{"compound": "YSnSe2O", "space_group": "Cmme", "system": "Zr substituting for Y, 1 in 6", "method": "rVV10", "remark": "doubtful", "substitution energy [eV]": 0.21}
{"compound": "InGa5N5As", "space_group": "Cm, monoclinic", "system": "neutral N vacancy defect (site 4 of 5), supercell size: 36 atoms", "method": "r²SCAN", "average nearest-neighbor outward relaxation at the defect site [Å]": -0.106, "largest atomic shift in the host crystal [Å]": 0.274}
{"compound": "(100)-oriented Cs2MoOF5 surface", "space_group": "I4mm, tetragonal", "system": "slab thickness = 9.7 Å", "method": "HSEsol", "ionization potential (IP) [eV]": 5.82}
{"compound": "La6RuIr2Rh", "space_group": "R3, rhombohedral", "system": "neutral Ir vacancy defect (next to 6 La and 1 Rh), supercell size: 30 atoms", "method": "PBEsol", "D(E) averaged from about 0.4 eV below to about 0.4 eV above E_F [states/eV per atom]": 0.641}
{"compound": "AgCd2GaSe4", "space_group": "Cm, monoclinic", "system": "neutral Se vacancy defect (next to 1 Ag and 3 Cd), 32-atom supercell, elemental reference states", "method": "PET-OMat-S (machine-learned potential)", "formation energy E_f [eV]": 1.93}
{"compound": "LiCuGa2Se4", "space_group": "I-42m, tetragonal", "method": "HSE06", "computed maximum bandgap in the neighbourhood of the Fermi energy [eV]": 1.599, "computed highest occupied to lowest unoccupied eigenvalue gap [eV]": 1.599}
{"compound": "Hf2TiO6", "space_group": "P42/mnm, tetragonal", "method": "HISS", "computed smallest valence-to-conduction band gap at the same k-point [eV]": 5.172}
{"compound": "Ta2NbW3", "space_group": "Cmmm, orthorhombic", "system": "neutral Nb-on-W antisite defect (next to 2 Nb and 6 Ta), supercell size: 36 atoms", "method": "PBEsol", "D(E) averaged from about 0.4 eV below to about 0.4 eV above E_F [states/eV per atom]": 0.739}